[r²SCAN] wurtzite GaN (space group P63mc), P on N's site next to interstitial F, charge +1, Cs symmetry, atom: the defect's F, with 1 P and 1 Ga as neighbours: largest wavenumber from the one-atom partial Hessian (rest of the lattice frozen) = 640 cm-1, middle principal Einstein frequency of the atom with the rest of the lattice held fixed = 322 cm-1, single-atom vibrational frequency in the softest direction with all other atoms frozen = 265 cm-1
[r²SCAN] 4H-silicon carbide, complex of an oxygen-on-carbon substitution and a titanium-on-silicon substitution, 4H polytype, charge -1, Cs symmetry, atom: the defect's O, with 2 Si and 1 Ti as neighbours: largest wavenumber from the one-atom partial Hessian (rest of the lattice frozen) = 763 cm-1, middle principal Einstein frequency of the atom with the rest of the lattice held fixed = 564 cm-1, single-atom vibrational frequency in the softest direction with all other atoms frozen = 324 cm-1
[r²SCAN] 2H-tungsten diselenide, complex of a molybdenum-on-tungsten substitution and a phosphorus-on-selenium substitution, 2H polytype, at the measured lattice, charge -1, Cs symmetry, atom: the defect's P, with 2 W and 1 Mo as neighbours: largest wavenumber from the one-atom partial Hessian (rest of the lattice frozen) = 363 cm-1, middle principal Einstein frequency of the atom with the rest of the lattice held fixed = 327 cm-1, single-atom vibrational frequency in the softest direction with all other atoms frozen = 314 cm-1
[r²SCAN] bixbyite indium oxide (space group Ia-3, no. 206), complex of a nitrogen-on-oxygen substitution and a zinc-on-indium substitution, charge +2, C1 symmetry, atom: the defect's N, with 1 O and 1 Zn as neighbours: largest wavenumber from the one-atom partial Hessian (rest of the lattice frozen) = 1016 cm-1, middle principal Einstein frequency of the atom with the rest of the lattice held fixed = 293 cm-1, single-atom vibrational frequency in the softest direction with all other atoms frozen = 206 cm-1
[r²SCAN] β-Ga2O3 (space group C2/m), C on O's site next to Si on Ga's site, charge 0, at a 3-fold site of O and a 4-fold site of Ga, C1 symmetry, atom: the defect's C, with 1 Si and 2 Ga as neighbours: largest wavenumber from the one-atom partial Hessian (rest of the lattice frozen) = 898 cm-1, middle principal Einstein frequency of the atom with the rest of the lattice held fixed = 796 cm-1, single-atom vibrational frequency in the softest direction with all other atoms frozen = 395 cm-1
[HSE06 at r²SCAN's lattice] boron nitride (space group F-43m, no. 216), complex of an oxygen-on-nitrogen substitution and a silicon-on-boron substitution, charge 0, Cs symmetry, atom: the defect's O, with 2 B and 1 Si as neighbours: largest wavenumber from the one-atom partial Hessian (rest of the lattice frozen) = 872 cm-1
[PBEsol at r²SCAN's lattice] α-alumina, complex of a calcium-on-aluminum substitution and a nitrogen-on-oxygen substitution, charge 0, C1 symmetry, atom: the defect's N, with 1 O, 3 Al and 1 Ca as neighbours: largest wavenumber from the one-atom partial Hessian (rest of the lattice frozen) = 755 cm-1
[PBEsol at r²SCAN's lattice] wurtzite AlN (space group P63mc), Be on Al's site next to a vacancy of N, charge +1, Cs symmetry, atom: the defect's Be, with 3 N as neighbours: largest wavenumber from the one-atom partial Hessian (rest of the lattice frozen) = 688 cm-1
[r²SCAN] α-quartz silica (space group P3_221, no. 154), complex of a carbon-on-silicon substitution and copper in an interstitial position, charge 0, C1 symmetry, atom: the defect's C, with 2 O and 1 Cu as neighbours: largest wavenumber from the one-atom partial Hessian (rest of the lattice frozen) = 1134 cm-1, middle principal Einstein frequency of the atom with the rest of the lattice held fixed = 1093 cm-1, single-atom vibrational frequency in the softest direction with all other atoms frozen = 359 cm-1
[r²SCAN] zincite (zinc oxide), complex of a silver-on-zinc substitution and lithium in an interstitial position, charge 0, Cs symmetry, atom: the defect's Li, with 3 O, 5 Zn and 1 Ag as neighbours: largest wavenumber from the one-atom partial Hessian (rest of the lattice frozen) = 672 cm-1, middle principal Einstein frequency of the atom with the rest of the lattice held fixed = 477 cm-1, single-atom vibrational frequency in the softest direction with all other atoms frozen = 349 cm-1
[r²SCAN] 2H-molybdenum disulfide (space group P6_3/mmc, no. 194), complex of a carbon-on-sulfur substitution and a carbon-on-sulfur substitution, 2H polytype, at the measured lattice, charge -1, D3h symmetry, atom: the other of the defect's two C, with 1 C and 3 Mo as neighbours: largest wavenumber from the one-atom partial Hessian (rest of the lattice frozen) = 654 cm-1, middle principal Einstein frequency of the atom with the rest of the lattice held fixed = 650 cm-1, single-atom vibrational frequency in the softest direction with all other atoms frozen = 582 cm-1
[r²SCAN] wurtzite beryllium oxide (space group P6_3mc, no. 186), complex of a boron-on-beryllium substitution and an oxygen vacancy, charge +1, C3v symmetry, atom: the defect's B, with 3 O as neighbours: largest wavenumber from the one-atom partial Hessian (rest of the lattice frozen) = 722 cm-1, middle principal Einstein frequency of the atom with the rest of the lattice held fixed = 720 cm-1, single-atom vibrational frequency in the softest direction with all other atoms frozen = 649 cm-1